Computed values

We ran rVV10 on Sb at the Se position (site 3 of 4) in orthorhombic Nb₂WReSe₈ [Pmm2, orthorhombic] (1 in 16) and found that its substitution energy is 0.81 eV.
When Pt at the Sn position in 4H-SnS₂ [P6₃mc, hexagonal] (1 in 8) is calculated with r²SCAN (remark: doubtful: it includes the strain energy of another functional's geometry), the substitution energy is 0.01 eV.